Calculated properties

r2SCAN on HSE06 geometries run on gallium monoarsenide, Sn_Ga–As_Ga, charge 0, spin 1/2, about Cs symmetry, nucleus: As with 3 Ga at 2.43 to 2.45 Å and 1 As at 2.51 Å, 2.51 Å from the atom with the most spin, mean of 2 alike (remark: the isotropic part lacks core polarization; in a test radical the isotropic part was over 25% off the all-electron value) finished: isotropic hyperfine coupling to arsenic-75 = 105 MHz, ⁷⁵As anisotropic hyperfine constant b (A∥ = a + 2b) = 30.2 MHz